r2SCAN meta-GGA gives UO3 (P212121) (+5.4% shear strain between [100] and [010]) (remark: without LO-TO splitting) a top zone-centre optical mode of 802 cm⁻¹.
HSE06 hybrid DFT predicts that TiHfGe2O8 (Imm2) ((001) in-plane biaxial strain of +1.5%) has a calculated smallest valence-to-conduction band gap at the same k-point of 3.445 eV, a strain energy of 5.166 meV/atom and an average in-plane stress (tensile positive) of 5.347 GPa.